Q: What does r2SCAN on r2SCAN+rVV10 geometries give for the reaction Mg-O + HF → Mg-F + H-O of one molecule with one Mg-O bond in amorphous-phase MgSiO3 (at one 3.05 Å bond picked as typical, with the attacked Mg bonded to 5 O, and the leaving O to 2 Si at angles of 77° and 149° to the bond) (remark: not checked against measurements; a learned potential made the glass; other bonds change too; the search is unsure in glasses with a metal; counted from a lower form of the glass)?
A: The energy of the pre-reaction complex relative to the gas-phase molecule and the bare glass is -0.50 eV.

Task: estimate the LAK on r2SCAN geometries result for an O atom (bonded to 1 In and 3 Zn; 2.56 Å from the defect) at an O vacancy holding two H (charge 0; as two H on metals; the missing O was bonded to 3 In; nearest metals In at 1.9 Å, In at 2.2 Å, In at 2.3 Å, Zn at 2.9 Å and Zn at 3.2 Å) in amorphous In-Ga-Zn oxide (In:Ga:Zn = 4:2:3) (remark: such values missed their lab check; a learned potential made the glass).
Answer: ¹⁷O NMR quadrupolar coupling parameter C_Q -2.21 MHz

Q: What does rev-vdW-DF2 give for AlHCp adsorbed on Al/Rh-terminated RhAl(110) (remark: this method missed its lab check; some starts fell apart, so it may be short-lived)?
A: The formation energy E_f with respect to solid aluminum and gaseous CH4 and H2 is 3.75 eV.

Q: What does HSE06 on r2SCAN geometries give for interstitial H (charge 0; as H on metal; nearest metals Zn at 1.8 Å, Ga at 2.2 Å, In at 3.2 Å, In at 3.3 Å and Ga at 3.3 Å) in amorphous mixed oxide of indium, gallium and zinc in the atomic proportions 1:2:1 (remark: not checked against measurements; a learned potential made the glass; the structure isn't a minimum in HSE06; this form is never the stable one in HSE06)?
A: The second-moment width √M_2 of the full In, Ga and H ESR hyperfine envelope is 19.2 mT, the RMS field spread σ_B of the whole In, Ga and H EPR hyperfine pattern about its center of gravity (largest single-nucleus contribution excluded) is 5.9 mT and the participation ratio P of the spin distribution (~170-atom cell, whole cell = 1) is 0.024.

Q: What does PBEsol give for a single Si vacancy at the mixed Hf/Si-terminated Hf2Si(101) surface (CuAl2 type) (lowest-energy termination, no surface reconstruction) (remark: not checked against measurements; this ideal face wouldn't be stable in equilibrium)?
A: The effective formation energy with chemical potentials set by the stoichiometric bulk crystal at 300 °C is 1.36 eV.

Q: What does ωB97M-V//r2SCAN+rVV10 give for the etch step (*N)SiF3 + H2O(g) → *NH + SiF3(OH)(g) (H2O breaking the last Si-N back bond; once the site has reacted with 2 HF; the site also has a dative bond) on β-Si3N4 (0001) slab with 6.0 surface NH2 and 6.0 surface NH per square nanometer (1.50 nm² surface cell) (remark: r2SCAN+rVV10 missed its lab check on barriers; the reference surface relaxed to a lower form)?
A: The E(TS) − E(adsorbed state) is 1.21 eV, the transition-state energy relative to the separated reactants is 0.68 eV and the reverse activation energy from the adsorbed products is 1.67 eV.

Task: estimate the PBE0-D3(BJ)//ωB97X-D3(BJ) result for the gas-phase dissociative electron attachment e⁻ + AsH2 → AsH + H⁻ (remark: not checked against measurements).
Answer: reaction threshold energy from thermochemistry at 0 K 2.29 eV

Task: estimate the r2SCAN ΔSCF on r2SCAN+rVV10 geometries result for a C atom (in C4F5; bonded to 2 C, and to Ti of the surface) of reacted hexafluorobutadiene (split into C4F5 (on Ti) and F (on Ti)) on pristine TiN(100) (surface coverage 0.86 nm⁻²) (remark: not checked against measurements; other products may be lower).
Answer: core-level C 1s binding-energy shift (relative to C bonded to 2 C and F in gaseous C4F6, after adding the adsorbate-free surface's work function) -7.27 eV, initial-state part of the C 1s shift (relative to C bonded to 2 C and F in gaseous C4F6, after adding the adsorbate-free surface's work function) -4.59 eV and final-state (screening) part of the C 1s shift (relative to C bonded to 2 C and F in gaseous C4F6, after adding the adsorbate-free surface's work function) -2.68 eV

Task: estimate the ωB97X-D3(BJ) result for gaseous MoBr4 (name: molybdenum tetrabromide).
Answer: Hirshfeld atomic charge of Mo 0.49 e, Hirshfeld net atomic charge on each bromine -0.12 e, integrated spin density on the Mo atom (Hirshfeld partitioning) 1.55 and Hirshfeld atomic spin population of each Br 0.11

Task: estimate the r2SCAN result for S at the O position in IGZO (InGaZnO4) [P2/m, monoclinic] (cation-ordered structure, O site coordinated by 1 Ga + 3 In, average distance 2.15 Å, total magnetic moment 0 μB for q = +6 and 1 μB for q = +5, metastable configuration for q = +6) (remark: it has rearranged away from the named sites; the same atoms are lower as another defect; one charge is never the lowest (negative U); an unsure charge correction; from an extrapolated curve; such values missed their lab check).
Answer: energy released on relaxing charge state +5 from the equilibrium geometry of charge state +6 to its own 1.66 eV and Huang–Rhys factor in charge state +5, starting from the geometry of charge state +6 59

Task: estimate the r2SCAN + spin-orbit coupling result for Mg2Ir5SiB2 [P4/mbm] (r2SCAN structure).
Answer: average Fermi velocity 6.93 ×10⁵ m/s

Q: What does PBEsol (partly with r2SCAN force constants) + T-matrix and Boltzmann transport give for interstitial Mg in cubic boron arsenide [F-43m, cubic] (charge +2, defect conc. 1E20 cm-3, w/o free-carrier scattering) (remark: the same calculation in r2SCAN missed its lab check on dopants that give free carriers; from a small supercell, whose images affect the defect strongly)?
A: The average rate of phonon scattering by defects at 1.5 THz from bond-stiffness changes alone is 0.12 ns⁻¹, the average rate of phonon scattering by defects at 2 THz from bond-stiffness changes alone is 0.41 ns⁻¹, the average rate of phonon scattering by defects at 3 THz from bond-stiffness changes alone is 2.8 ns⁻¹, the average rate of phonon scattering by defects at 4 THz from bond-stiffness changes alone is 21 ns⁻¹, the average rate of phonon scattering by defects at 6 THz from bond-stiffness changes alone is 100 ns⁻¹ and the average rate of phonon scattering by defects at 8 THz from bond-stiffness changes alone is 73 ns⁻¹.

Q: What does rev-vdW-DF2 give for N-covered CoSi2(110) surface with Co/Si termination (atomic N adlayer) (surface cell area 1.21 nm²) (remark: not checked against measurements; lies above a mixture of thinner and denser layers in rev-vdW-DF2)?
A: The adsorbate formation energy averaged over the layer, 2.5 nm⁻², with the chemical potential set by N2(g) is -0.42 eV.

Task: estimate the r2SCAN+rVV10 result for one H atom on free-standing monolayer h-BN with a four-atom hole (one N and its three neighbours) whose 6 rim atoms are replaced by O (remark: barely checked against measurements).
Answer: BE at the most stable site (vs. gas-phase atom, positive if bound) 0.08 eV, energy relative to ½ H2 (at its deepest site) 2.25 eV and energy relative to an adatom on the pristine sheet (at its deepest site) -0.01 eV

Q: What does a collision-limit estimate on r2SCAN-D4//PBE0-D3(BJ) give for the gas-phase reaction Cr(CO)4 → Cr(CO)3 + CO (remark: not checked against measurements; a ground state's spin is unsure)?
A: The upper limit of log10 k∞ (k∞ in s⁻¹) at 200 °C is -1.8, the upper limit of log10 k∞ (k∞ in s⁻¹) at 300 °C is 1.9 and the upper limit of log10 k∞ (k∞ in s⁻¹) at 400 °C is 4.6.

Task: estimate the LDA result for Y,Ge-codoped m-ZrO2 (P21/c), 6.25% Y and 3.12% Ge per cation site, compensating V_O on 1.56% of O sites (zero external stress, random alloy modelled by one Zr29Y2GeO63 SQS) (remark: not checked against measurements).
Answer: ΔE vs. Pca2_1 -23.3 meV per formula unit

Q: What does r2SCAN+rVV10 give for Ga,Sc-codoped m-ZrO2 (P21/c), 6.25% Ga and 6.25% Sc per cation site, compensating V_O on 3.12% of O sites (zero external stress, random alloy modelled by one Zr28Ga2Sc2O62 SQS)?
A: The cell angle beta is 99.2 deg and the volume per cation is 34.78 Å^3.

Task: estimate the LAK on r2SCAN geometries result for an In atom (neighbours O at 2.04, 2.08, 2.08, 2.24 and 2.25 Å; nearest metal Ga at 3.06 Å; 5.02 Å from the defect) at an O vacancy (charge +1; the missing O was bonded to 3 Ga; nearest metals Ga at 1.7 Å, Ga at 1.8 Å, Ga at 1.9 Å, Zn at 3.5 Å and Zn at 3.5 Å) in amorphous mixed oxide of indium, gallium and zinc in the atomic proportions 1:3:2 (remark: not checked against measurements; a learned potential made the glass; the isotropic part lacks core polarization; this form is never the stable one in HSE06).
Answer: isotropic hyperfine interaction with the indium-115 nucleus 60.8 MHz, principal hyperfine parameter A_ii of ¹¹⁵In (smallest in magnitude) 58.1 MHz, ¹¹⁵In hyperfine interaction along the principal axis of second-strongest coupling 58.6 MHz and largest-magnitude principal value of the ¹¹⁵In hyperfine tensor 65.8 MHz

Q: What does HSE06 on r2SCAN geometries give for a Zn atom (bonded to 4 O and 1 H; to 4 O without the defect; 1.86 Å from the defect) at an O vacancy holding one H (charge -1; as H on metal; the missing O was bonded to 4 Zn; nearest metals Zn at 1.8 Å, Zn at 1.9 Å, Zn at 2.1 Å, Zn at 2.7 Å and Zn at 3.1 Å) in amorphous InZnO_x (In/Zn = 1/5) (remark: such values missed their lab check; a learned potential made the glass; it may ionize in a larger cell; metals trap two of the electrons, and in HSE06 such forms are almost never as stable as charge +1)?
A: The ⁶⁷Zn quadrupole coupling C_Q (eQV_zz/h) is 7.0 MHz.

Task: estimate the r2SCAN+rVV10 result for one HCl molecule in amorphous SiOCN with 11% H (modelled as Si40O40N18C10H14) (at one cell's bottleneck, in a ring of 8 Si, 1 C, 2 N and 5 O atoms, centred 2.19 Å from the nearest atom of the undisturbed glass, closest contact H to H 2.09 Å, at the transition state) (remark: the glass is a bond-switching model; for the intact gas, which may also react with the glass).
Answer: total Bader charge of the molecule -0.01 e, molecular bond distance d_mol 1.281 Å, largest shift in position of a host atom 0.33 Å and host strain energy 0.22 eV

Task: estimate the ωB97M-V without VV10//ωB97X-D3(BJ) result for gaseous BiPh3 (name: triphenylbismuth).
Answer: dipole moment μ 0.19 D

Task: estimate the ωB97M-V//r2SCAN+rVV10 result for F2 adsorbate on a fluorinated m-HfO2(-111) slab, 18.3 F atoms/nm² (molecular adsorbate, areal density 0.76 nm⁻²) (remark: not checked against measurements; the surface is metastable, as it has a lower form; at best metastable, as a reacted form is lower in r2SCAN+rVV10).
Answer: adsorption energy, defined as E(adsorbate/surface) − E(surface) − E(free adsorbate) -0.18 eV

Q: What does r2SCAN-D4//PBE0-D3(BJ) give for the gas-phase reaction NbCl4(OH) → NbCl4 + OH (remark: not checked against measurements)?
A: The reaction enthalpy for bond cleavage at 298 K is 356.9 kJ mol⁻¹.

Q: What does rev-vdW-DF2 give for MoF6 adsorbed on bare RuO2(110) (coverage 0.85 per nm², reacted: split into MoOF4 (with O from the surface, on Ru) and 2 × F (on Ru), 2 Mo-F bonds opened) (remark: the same calculation in r2SCAN+rVV10 missed its lab check; other products may be lower)?
A: The energy change on reactive adsorption of the gas-phase molecule (negative if exothermic) is -2.07 eV.

Task: estimate the r2SCAN-D4//ωB97X-D3(BJ) result for the gas-phase dissociation TeCl(NHMe) → Te(NHMe) + Cl (remark: not checked against measurements).
Answer: energy required to break the bond at T = 0 K 2.77 eV

Task: estimate the PBEsol result for the band of the C-H stretch of CH2 bonded to C and N (the higher in wavenumber of 2 such; one mode per cell) at the reacting site after the step O-H* + Hf(NEtMe)4 → O-Hf(NEtMe)3* + HNEtMe on Si(100)-(2×1) surface made up of H–Si–Si–OH dimers with all OH groups on one side of the row (cell area 1.2 nm²) (remark: not checked against measurements; the product may have lower forms).
Answer: IR intensity per cell with the field normal to the surface 0.1 km/mol

Task: estimate the ωB97M(2)//PBE0-D3(BJ) result for the gas-phase reaction P(OMe)3 + NH3 → P(NH2)(OMe)2 + MeOH (remark: not checked against measurements).
Answer: enthalpy of reaction at 298 K 38.3 kJ mol⁻¹

Q: What does r2SCAN with HSE06 band edges give for interstitial Ru in rhombohedral yttrium oxyfluoride [R-3m, rhombohedral] (remark: a lower state may be missing; less sure for a partly filled d or f shell; an unsure finite-size correction; the carriers may be the host's own; a charge may not be stable; the host's gap may be too narrow)?
A: The (+5/+4) CTL above the VBM is 0.39 eV, the (+5/+4) CTL below the CBM is 6.25 eV, the (+4/+3) CTL above the VBM is 0.57 eV and the (+4/+3) CTL below the CBM is 6.07 eV.

Q: What does RPBE//r2SCAN+rVV10 give for the ligand transfer F* + Al(CH3)3 → CH3* + AlF(CH3)2, which hands CH3 to a top Si atom (originally bonded to 3 O and 1 F) on crystalline SiO2 in the α-cristobalite form, (101) face, with 4.9 F atoms/nm² (1.63 nm² surface cell) (remark: not checked against measurements)?
A: The pre-reaction adsorption energy, negative for a bound state is 0.17 eV, the energy change of reaction, separated reactants to products after desorption is -0.71 eV, the energy of the adsorbed product state with respect to the separated reactants is -0.52 eV and the energy to desorb the gaseous product is -0.19 eV.

Q: What does scalar-relativistic r2SCAN give for a pair of neutral Al and Co atoms in vacuum (lowest-energy electronic solution found, interaction potential in units of the bare nucleus–nucleus Coulomb energy) (remark: not checked against measurements; r2SCAN's free Co atom has a configuration that isn't the lowest in CCSD(T))?
A: The screening function Φ(R = 0.8 Å) is 0.0234, the screening function Φ(R = 0.9 Å) is 0.0156, the screening function Φ(R = 1 Å) is 0.0104, the screening function Φ(R = 1.1 Å) is 0.00696, the screening function Φ(R = 1.2 Å) is 0.00471 and the screening function Φ(R = 1.3 Å) is 0.00321.

Q: What does LDA give for rutile-type TiO2 with 2 substitutional Ca on the Ti sublattice and 2 vacancies on the O sublattice per 8-formula-unit cell (lowest arrangement found, stress-free, space group Amm2, the ideal rutile cell's axes a ≤ b, single domain at 0 K and fixed strain) (remark: the same calculation in r2SCAN+rVV10 missed its lab check; the rutile cell is probably only metastable; the rutile cell is partly reconstructed; its symmetry isn't settled; undoped rutile TiO2 comes out much too soft)?
A: The lowest principal value of the static dielectric constant κ is 10.2, the median eigenvalue of the static permittivity tensor ε_s is 26.0 and the largest eigenvalue of the static dielectric tensor is 28.3.

Task: estimate the PBE0-D3(BJ)//ωB97X-D3(BJ) result for the gas-phase dissociative electron attachment e⁻ + nacnac → CH3NC(CH3)CHC(CH3)N + CH3⁻ (parent molecule: the neutral radical of the N,N'-dimethyl-2,4-pentanediiminato ligand) (remark: not checked against measurements).
Answer: reaction threshold energy from thermochemistry at 0 K 3.05 eV